First-principles data

Formula	Symmetry	Case	Theory	Remark	Result
a-SiO2 with an OH site density of 4.1 sites/nm²	-	reaction O-H* + Ru(EtCp)2 → O-Ru(EtCp)* + EtCpH (Ru(EtCp)2 = bis(ethylcyclopentadienyl)ruthenium) at a full inhibitor layer of butyltrihydroxysilane (bound by Si(nBu)(OH)3 + H* → SiC4H11O2* + H2O; 2.8 per nm²), less one molecule per cell,, in-plane cell area 1.45 nm²	r2SCAN+rVV10	not checked against measurements; an unconfirmed saddle; one patch of a glass that a learned potential made; the slab has a lower form	transition-state energy relative to the separated reactants 1.09 eV; activation energy Ea referenced to the adsorbed state 2.13 eV
Cl-adsorbed TiN(100) (θ = 5.6 Cl/nm², initially adsorbate-free surface)	-	reaction HCl(g) → Cl(surface) + 1/2 H2(g), 0.71 nm² slab cell	RPBE//r2SCAN+rVV10	not checked against measurements	mean differential reaction energy over the range from zero to this coverage -1.08 eV
ZrCl4 adsorbed on bare Cu(111)	-	coverage 1.14 per nm², intact	r2SCAN+rVV10	-	slab deformation energy 0.32 eV; E(adsorbate in adsorbed geometry) − E(relaxed free adsorbate) 2.49 eV; interaction energy between the distorted adsorbate and distorted surface -4.21 eV; nonlocal dispersion contribution to the adsorption energy -0.73 eV; adsorption-induced change in zero-point energy 0.00 eV; highest harmonic ν̃ of the adsorbate 301 cm-1
Ru	P63/mmc	Ge on Ru's site	PBEsol + defect scattering theory	-	Tr(Δρ0)/(3c) (c → 0) 7.74 μΩ cm per at.%
neutral Te atom interacting with a neutral Os atom in vacuum	-	lowest-lying state found, central collision (b = 0), energy in the centre-of-mass frame	scalar-relativistic LDA	not checked against measurements	classical turning point at 300 eV 1.005 Å; classical turning point at 1000 eV 0.754 Å; classical turning point at 3000 eV 0.556 Å
amorphous In-Zn oxide (In:Zn = 1:1)	-	O atom (bonded to 3 In; 2.57 Å from the defect) at an O vacancy (charge 0; the missing O was bonded to 4 In; nearest metals In at 1.7 Å, In at 2.2 Å, In at 2.3 Å, In at 2.6 Å and Zn at 3.1 Å)	HSE06 on r2SCAN geometries	such values missed their lab check; a learned potential made the glass; includes a lasting rearrangement of the glass	¹⁷O quadrupole coupling constant (C_Q) 5.15 MHz
Cu on the Sc sublattice at the Σ5 (210)[001] symmetric tilt GB of Cu3Au-type Al3Sc	-	areal solute density 1/1.12 nm⁻²	PBEsol	not checked against measurements; the solute relaxes over 1 Å off that site	lowest segregation energy, referenced to a substitutional site in bulk Al3Sc (negative values favour segregation) -1.12 eV
adsorbate-free Mo(110) surface	-	ordered monolayer of the phosphonic acid C10H6F17O3P (R-PO(OH)2 → RPO3* + H2, R = 1H,1H,2H,2H-perfluorodecyl), coverage 3.58 molecules nm⁻², 1 per surface cell	BEEF-vdW on rev-vdW-DF2 geometries	this kind of calculation missed its lab check; such changes were mostly too negative	ΔWF upon coating 0.10 eV
wurtzite AlN	-	Al-site P (P_{Al}), charge +1, spin 1/2, about Cs symmetry, nucleus: Al with 4 N at 1.87 to 1.95 Å, 3.13 Å from the atom with the most spin, mean of 2 alike	PBEsol on HSE06 geometries	this charge is never the stable one	quadrupole coupling constant CQ(²⁷Al) 7.68 MHz; net unpaired spin inside the atomic Voronoi polyhedron 0.014 electrons
CHNH2 adsorbed on Si-terminated tetragonal WSi2(112)	-	-	RPBE//rev-vdW-DF2	the same calculation in rev-vdW-DF2 missed its lab check; the surface itself rearranges	E_form (ref. CH4(g), NH3(g), H2(g)) 1.83 eV
MgO	Fm-3m, cubic	fully relaxed (111)[-1-12] shear deformation	r2SCAN	past the first instability in r2SCAN	strain energy at 17.5% shear strain 88.7 meV/atom; strain energy at 21% shear strain 119.9 meV/atom; strain energy at 24.5% shear strain 152.5 meV/atom; strain energy at 28% shear strain 185.4 meV/atom; strain energy at 31.5% shear strain 217.7 meV/atom; strain energy at 35% shear strain 248.6 meV/atom
a free-standing (011) film of 8 cation layers cut from polar orthorhombic (Pca21) Hf0.5Zr0.5O2	-	polar axis c, Hf and Zr in alternate planes, 1×2 cell, with 3 × (OH⁻ added on the positive face and H⁺ added on the negative face) per 75 Å² cell	PBEsol on r2SCAN+rVV10 geometries	not checked against measurements	E(parent bulk) − E(monoclinic P21/c bulk) 55.2 meV per cation
polar o-Hf0.5Zr0.5O2 with 6.25% of the cations replaced by Ge	-	zero stress, single Hf15Zr15Ge2O64 SQS, homogeneous polarization switching via Pbcm, O ions crossing the cation planes	PBEsol	not checked against measurements	ΔEsw (switching barrier) 157.6 meV per formula unit; energy of the switched state referenced to the as-built state, dopants staying on the same sites 0.5 meV per formula unit; spontaneous polarization Ps (half the switched charge along c) 76.0 μC cm⁻²
gaseous MgCp(SH)	-	name: (cyclopentadienyl)(sulfanyl)magnesium	r2SCAN-D4//ωB97X-D3(BJ)	not checked against measurements	IP_vert 8.36 eV; adiabatic ionisation potential (AIP) 8.30 eV; electron affinity (adiabatic) 0.37 eV; first VDE of the corresponding monoanion 1.05 eV
layered hexagonal phase of Al0.67Sc0.33N containing magnesium at 8.33% and titanium at 8.33% of the cation sites, constrained to stay flat	-	0 GPa, Al24Sc16Ti4Mg4N48 quasirandom supercell, single configuration	PBEsol	the same calculation in HSE06 missed its lab check	calculated bandgap energy (counting any defect levels) 0.76 eV
wurtzite AlN with 25% In on the cation sublattice, the In atoms occupying only every other basal plane	-	Al36In12N48 cell at its equilibrium lattice parameters	r2SCAN+rVV10	this method missed its lab check	εxx^∞ (x ⊥ c) 4.79; electronic dielectric constant along [0001] 5.03
SiC	F-43m	slip by 1/2[1-10] on (111), in the shuffle set, with 10×10²⁰ free electrons per cm³	LDA on r2SCAN geometries	not checked against measurements	unstable stacking-fault energy, also relaxed sideways 3433 mJ/m²
Rh	Fm-3m	free-standing 0.76 nm thick (100) film, 4 atomic layers, with 6.9 N atoms/nm² adsorbed in an ordered layer on the top face, 300 K, current along [011]	PBEsol on rescaled r2SCAN geometries	not checked against measurements	Sharvin conductance per width GSh/W at a Fermi-level offset of -0.2 eV 13.3 G₀/nm; Sharvin conductance per width GSh/W at a Fermi-level offset of -0.1 eV 14.5 G₀/nm; Sharvin conductance per width GSh/W at a Fermi-level offset of +0.1 eV 11.9 G₀/nm; Sharvin conductance per width GSh/W at a Fermi-level offset of +0.2 eV 12.9 G₀/nm
wet-etch step in which HF in water breaks the Ge-O bond of GeF3-OSiH3 (cluster model of the oxide formed on SiGe)	-	+3 explicit H2O, 1 M etchant, associative route, 2nd alternative to the lowest route found	PBE0-D3(BJ)/SMD//B3LYP-D4	this method missed its lab check; rough, as a constrained structure stands in for a saddle	free energy of activation ΔG_act (25 °C, max. rise from reactants or any prior minimum) 38.4 kJ mol⁻¹
Mo(CO)6 on θ = 0.5 ML O (threefold hollows, 2×1) on W(110)	-	adsorbed as the whole molecule, 0.88 per square nanometre	r2SCAN+rVV10	not checked against measurements; at best metastable, as a reacted form is lower in r2SCAN+rVV10; a bond of the surface opens	ΔE_ads (negative means binding) -1.42 eV
gas-phase NH2⁺ formation via e⁻ + HfF3(NH2) → HfF3 + NH2⁺ + 2e⁻	-	-	r2SCAN-D4//ωB97X-D3(BJ)	not checked against measurements	0 K thermochemical threshold energy 15.54 eV
surface reaction SiHN(C(CH3)(NCH3))(CH3)(ads) → SiN(C(CH3)(NCH3))(CH3)(ads) + H(ads) on NiSi2(111) with Si termination	-	-	optB88-vdW//rev-vdW-DF2	the same calculation in rev-vdW-DF2 missed its lab check	energy barrier for the surface reaction from the adsorbed initial state 0.51 eV
wurtzite AlN with Ge on 6.25% of the cation sites and compensating vacancies on 2.08% of the cation sites	-	stress-free, one quasi-random Al44Ge3N48 cell	r2SCAN+rVV10	-	static dielectric constant perpendicular to c at fixed strain 7.94; ε∥(0) for E ∥ c at fixed strain 9.90
the gas-phase dissociative electron attachment e⁻ + HfH(vinyl)3 → HfH(vinyl)2⁻ (rearranged) + C2H3	-	-	r2SCAN-D4//ωB97X-D3(BJ)	not checked against measurements	0 K thermochemical threshold energy 2.89 eV